{"formula": "gold(III) sulfide (010)", "sg": "Fdd2, #43", "case": "7.2 Å film", "xc": "PBE+D3", "CBM depth below vacuum [eV]": 4.8}